Computed values

Cu3PtSr2As4 (space group P-4m2) / PET-MAD-S 1.6 (machine-learned potential) / formation energy from the elements: -0.6 eV atom⁻¹